{"compound": "amorphous In-Ga-Zn oxide (In:Ga:Zn = 1:1:2)", "system": "O atom (bonded to 1 In, 1 Ga and 2 Zn; to 1 In, 1 Ga and 1 Zn without the defect; 2.58 Å from the defect) at an O vacancy holding one H (charge -1; as H on metal; the missing O was bonded to 1 Ga and 2 Zn; nearest metals Zn at 1.6 Å, Ga at 1.7 Å, Zn at 2.1 Å, Zn at 3.2 Å and Ga at 3.3 Å)", "method": "LAK on r2SCAN geometries", "remark": "such values missed their lab check; a learned potential made the glass; it may ionize in a larger cell; metals trap two of the electrons, and in HSE06 such forms are almost never as stable as charge +1; the sign means little, as η is near 1", "quadrupole coupling C_Q of ¹⁷O [MHz]": -2.96}